Computed values

According to r²SCAN, Co$_{4}$Ni$_{15}$Ga [P4/mmm] has a states at the Fermi level of 0.93 per eV per atom.